DFT results

hybrid DFT (HSE06) predicts that a (0 0 1)-oriented surface of Ba2GeO4 (No. 139) (t_film = 12.9 Å) has an ionization potential (IP) of 3.83 eV.

HSEsol gives a (10-10)-oriented surface of GaAl2As3 (No. 186) (t_film = 3.5 Å) an ionization potential (IP) of 6.07 eV.

N12-SX predicts that the (100) surface of GeS2 (Fdd2) (11.9 Å film) (remark: doubtful: the cells may differ in a second way, such as a distortion that only some of them made, so their differences needn't come from the stated change) has an ionization potential (IP) of 6.83 eV.

hybrid DFT (HSE06) gives a (1 0 0)-oriented surface of MgHg2Se3 (No. 44) (t_film = 6.5 Å) an ionization potential (IP) of 6.07 eV.

HISS gives boron replacing germanium (site 3 of 4) in a sheet of ordered GeS0.25Se0.75 (1 out of 16) an ionization potential (IP) of 3.62 eV.

HSE12 predicts that the (001) surface of VSnS4 (P21/c) (6.2 Å film) (remark: doubtful: this k-mesh is coarse for a metal) has an ionization potential (IP) of 6.29 eV.

DFT-PBEsol predicts that a nanosheet of ordered AlTe0.5Se0.5 has an ionization potential (IP) of 5.15 eV.

hybrid DFT (HSE06) predicts that a nanosheet of VNICl3 has an ionization potential (IP) of 7.43 eV.

DFT-PBEsol predicts that a (1 1 0)-oriented surface of In2Ti2O7 (No. 12) (t_film = 15.6 Å) has an ionization potential (IP) of 7.11 eV.

DFT (r2SCAN) gives a (1 0 0)-oriented surface of ordered Ga0.2Al0.8N (No. 82) (t_film = 13.9 Å) an ionization potential (IP) of 5.89 eV.

r²SCAN+D3(BJ) predicts that a sheet of Cu2SnBr6 (R-3) (1 layer) has an ionization potential (IP) of 5.95 eV.

TASK predicts that a neutral vacancy on the sulfur sublattice (4-fold site) in a sheet of Sn2S3 (cell size N_atoms = 30) has an ionization potential (IP) of 5.37 eV.

DFT (r2SCAN) gives a (1 0 0)-oriented surface of ordered Mg0.2Hg0.8Se (No. 119) (t_film = 4.3 Å) an ionization potential (IP) of 5.67 eV.

DFT (r2SCAN) gives a (11-20)-oriented surface of ordered Hg0.75Zn0.25Se0.5Te0.5 (No. 160) (t_film = 8.8 Å) an ionization potential (IP) of 5.40 eV.

DFT (r2SCAN) gives a (1 0 0)-oriented surface of Ba2ThS6 (No. 137) (t_film = 8.2 Å) an ionization potential (IP) of 4.37 eV.

DFT (r2SCAN) gives the (001) surface of KGeTe3 (P-1) (6.5 Å film) an ionization potential (IP) of 3.86 eV.

DFT (r2SCAN) predicts that the (010) surface of MgCd2O3 (Cc) (15.6 Å film) has an ionization potential (IP) of 5.78 eV.

hybrid DFT (HSE06) gives a (11-20)-oriented surface of SrMgZn2Ge2 (No. 164) (t_film = 8.6 Å) an ionization potential (IP) of 3.42 eV.

DFT-PBEsol gives a (0 1 0)-oriented surface of Li2PbGeS3Se (No. 8) (t_film = 13.8 Å) an ionization potential (IP) of 5.07 eV.

hybrid DFT (HSE06) gives a (1 0 0)-oriented surface of ordered PbSe0.5Te0.5 (No. 141) (t_film = 9.4 Å) an ionization potential (IP) of 4.65 eV.

hybrid DFT (HSE06) gives a (0 1 0)-oriented surface of Sr2InReO6 (No. 14) (t_film = 11.5 Å) an ionization potential (IP) of 4.93 eV.

DFT (r2SCAN) gives a (1 1 0)-oriented surface of MgCuP (No. 216) (t_film = 4.1 Å) an ionization potential (IP) of 3.41 eV.

DFT (LDA) predicts that a (0 1 0)-oriented surface of CoAsS (No. 29) (t_film = 11.0 Å) has an ionization potential (IP) of 4.93 eV.

hybrid DFT (HSE06) gives a (0 0 1)-oriented surface of YWN3 (No. 15) (t_film = 5.8 Å) an ionization potential (IP) of 5.92 eV.